Calculated properties

Cd2SnPbGe2P2As2 in P1, triclinic was studied in PBEsol, where its electronic density of states near the Fermi level (within about 0.2 eV) equals 0.123 states/eV per atom.
Within HSE03, CsAuClF2 in C2/m is found to have a calculated VBM–CBM gap of 2.53 eV.